First-principles data

the Hf⁺ + Cl⁻ ion-pair channel in gas-phase electron–HfCl collisions was studied in CCSD(T)//ωB97X-D3(BJ) (remark: not checked against measurements; includes a large, rough spin-orbit shift; an atom's spin-orbit lowering may be too small), where its reaction threshold energy from thermochemistry at 0 K equals 8.02 eV.

the gas-phase dissociative ionization e⁻ + InCl(NEt2) → In(NEt2)⁺ + Cl + 2 e⁻ was studied in B2GP-PLYP-D3(BJ)//ωB97X-D3(BJ) (remark: not checked against measurements), where its reaction threshold energy from thermochemistry at 0 K equals 9.12 eV.

the gas-phase dissociative ionization e⁻ + BMe2(NCO) → BMe2⁺ + NCO + 2 e⁻ was studied in CCSD(T)//ωB97X-D3(BJ) (remark: not checked against measurements), where its reaction threshold energy from thermochemistry at 0 K equals 11.93 eV.

Within ωB97M-V//ωB97X-D3(BJ), the gas-phase dissociative ionization e⁻ + ZrCp(NH2)2 → ZrCp(NH2) + NH2⁺ + 2 e⁻ (remark: not checked against measurements) is found to have a reaction threshold energy from thermochemistry at 0 K of 15.50 eV.

the gas-phase dissociative ionization e⁻ + GaMe2(CF3) → GaMe(CF3)⁺ + CH3 + 2 e⁻ was studied in PBE0-D3(BJ)//ωB97X-D3(BJ) (remark: not checked against measurements), where its reaction threshold energy from thermochemistry at 0 K equals 10.13 eV.

Within CCSD(T)//ωB97X-D3(BJ), the gas-phase ion-pair formation e⁻ + GaMe3(AsH3) → GaMe3⁻ + AsH3⁺ + e⁻ (remark: not checked against measurements) is found to have a reaction threshold energy from thermochemistry at 0 K of 10.03 eV.

Within r2SCAN-D4//ωB97X-D3(BJ), the gas-phase dissociative ionization e⁻ + InEt(hmds) → InEt + hmds⁺ (rearranged) + 2 e⁻ (hmds: bis(trimethylsilyl)amido) (remark: not checked against measurements) is found to have a reaction threshold energy from thermochemistry at 0 K of 7.90 eV.

Within B2GP-PLYP-D3(BJ)//ωB97X-D3(BJ), the fragmentation of an isolated IrCl(OH) molecule into IrCl⁻ and OH upon electron attachment (remark: not checked against measurements; a ground state's spin is unsure) is found to have a reaction threshold energy from thermochemistry at 0 K of 1.93 eV.

Within B2GP-PLYP-D3(BJ)//ωB97X-D3(BJ), the gas-phase dissociative ionization e⁻ + Ni(vtms)(CO)2 → Ni(vtms)(CO)⁺ (rearranged) + CO + 2 e⁻ (vtms: vinyltrimethylsilane) (remark: not checked against measurements; the double hybrid and the other functionals disagree) is found to have a reaction threshold energy from thermochemistry at 0 K of 9.85 eV.

Within CCSD(T)//ωB97X-D3(BJ), the gas-phase dissociative ionization e⁻ + LaCp → La⁺ + Cp + 2 e⁻ (remark: not checked against measurements; a ground state's spin is unsure; an atom's spin-orbit lowering may be too small) is found to have a reaction threshold energy from thermochemistry at 0 K of 9.77 eV.

Within ωB97M-V//ωB97X-D3(BJ), the gas-phase ion-pair formation e⁻ + RhCp(C2H4)2 → RhCp(C2H4)⁻ + C2H4⁺ + e⁻ (remark: not checked against measurements) is found to have a reaction threshold energy from thermochemistry at 0 K of 10.77 eV.

Within r2SCAN-D4//ωB97X-D3(BJ), the gas-phase dissociative ionization e⁻ + InMe3(OH2) → InMe3 + H2O⁺ + 2 e⁻ (remark: not checked against measurements) is found to have a reaction threshold energy from thermochemistry at 0 K of 12.78 eV.